First-principles data

Task: estimate the DFT (PBE) result for In5GaN6 (Pm).
Answer: average distance from the N site to its 4 nearest neighbors 2.149 angstrom

Task: estimate the DFT (PBEsol) result for GaAl5N6 (Pm).
Answer: average distance from the N site to its 4 nearest neighbors 1.904 angstrom

Q: What does r2SCAN meta-GGA give for In2Al4N3As3 (Cm)?
A: The average distance from the N site to its 4 nearest neighbors is 2.076 angstrom.

Task: estimate the r2SCAN meta-GGA result for In5AlN6 (Cm).
Answer: average distance from the N site to its 4 nearest neighbors 2.124 angstrom

Task: estimate the DFT (PBEsol) result for In3AlGaN5 (Cm).
Answer: average distance from the N site to its 4 nearest neighbors 2.066 angstrom

Q: What does DFT (PBEsol) give for Ga3Al2N2Sb3 (Cm)?
A: The average distance from the N site to its 4 nearest neighbors is 2.000 angstrom.

Task: estimate the DFT (PBEsol) result for In3Al2GaN3As3 (Cm).
Answer: average distance from the N site to its 4 nearest neighbors 2.168 angstrom

Task: estimate the DFT (PBEsol) result for Ga3AlNAs3 (Pm).
Answer: average distance from the N site to its 4 nearest neighbors 2.048 angstrom

Q: What does r2SCAN meta-GGA give for In5N2As3 (C2)?
A: The average distance from the N site to its 4 nearest neighbors is 2.210 angstrom.

Task: estimate the DFT (PBEsol) result for In2GaN3 (Cm).
Answer: average distance from the N site to its 4 nearest neighbors 2.092 angstrom

Task: estimate the DFT (PBE) result for ordered In0.375Ga0.5Al0.125N (Pm).
Answer: average distance from the N site to its 4 nearest neighbors 2.046 angstrom

Q: What does r2SCAN meta-GGA give for ordered In1.5Al0.5NAs (C2)?
A: The average distance from the N site to its 4 nearest neighbors is 2.138 angstrom.

Task: estimate the DFT (PBE) result for In3GaNAs3 (Pm).
Answer: average distance from the N site to its 4 nearest neighbors 2.272 angstrom

Q: What does DFT (PBE) give for InGaNAs (Cm)?
A: The average distance from the N site to its 4 nearest neighbors is 2.132 angstrom.

Q: What does r2SCAN meta-GGA give for In2GaAl3N3As3 (Cm)?
A: The average distance from the N site to its 4 nearest neighbors is 2.141 angstrom.

Task: estimate the DFT (PBEsol) result for In4Ga2N3As3 (Cm).
Answer: average distance from the N site to its 4 nearest neighbors 2.168 angstrom